Task: estimate the DFT-r2SCAN result for a (10-10) slab of hexagonal Cu<sub>3</sub>Al (space group P6<sub>3</sub>/mmc).
Answer: work function 4.8 eV